Within DFT-r2SCAN, the (011) surface of ZnAgPr in Imm2 is found to have a surface energy γ of 0.9 J m-2.